Calculated properties

compound & symmetry & functional & net spin moment [μB/atom] \\
\hline
Au1 Se3 Tl1 U1 & Cmcm & r²SCAN+rVV10 & 0.33 \\
Co2 La3 Si3 & P21/m & r2SCAN meta-GGA & 0.00 \\
Mo1 Ni2 Pt5 & Pbam & r2SCAN meta-GGA & 0.00 \\
Mn1 O2 Zn1 & Pna21 & r²SCAN+U & 0.00 \\